Simulation summary

Pb₄SSe₂Te in Pmmm was studied in LAK (remark: doubtful), where its electron effective mass m* equals 0.18 m₀.

A neutral H interstitial in cotunnite-type CaH2 in Pnma (24-atom cell) was studied in GGA-PBEsol, where its total magnetic moment per cell equals 1 Bohr magnetons and its largest atomic spin magnetic moment equals 0.051 Bohr magnetons.

Within HSE, MgCdZnTe₃ in Imm2 is found to have a computed band gap E_g of 2.32 eV.

A sheet of ordered Sb₂Se₁.₅Te₁.₅ in Cm (layer count 2) was studied in PBE+D3(BJ), where its cleavage energy E_cl equals 0.43 J/m2.

A (001) film of Si2C3 (about 8 Å thick) was studied in GGA-PBE, where its work function Φ equals 5.39 eV.

Cu₃AgSO in R3m was studied in MACE-MPA-0 (machine-learned potential) (remark: doubtful: it relaxed to a cell whose proportions differ from the given one's by over 8%), where its modulus of rigidity (Hill average) equals 3.51 GPa, its Hill Young's modulus E_H equals 10.27 GPa, its maximum zone-centre phonon frequency ω_max of the modelled cell equals 496.6 cm-1, its enthalpy of mixing ΔH_mix from the P4̄3m end members Ag₄SO and Cu₄SO equals -15.25 meV/atom, its Voigt-Reuss-Hill Poisson ratio ν_VRH equals 0.462 and its longitudinal sound velocity v_l (polycrystalline) equals 3.026 km s⁻¹.

AlInGa2O6 in Cm was studied in GGA-PBEsol, where its density equals 5.699 g/cm³, its ⟨d_NN⟩ equals 1.891 Å, its lattice parameter a equals 12.32 Å, its lattice constant b equals 3.075 Å, its lattice parameter c equals 5.989 Å and its ∠(a, c) of the conventional cell equals 104.3 °.

Within GGA-PBEsol, Ag substituting for Na (site 3 of 3) in Na3BiO4 in P2/c (1 in 12) is found to have a substitution energy of 2.80 eV.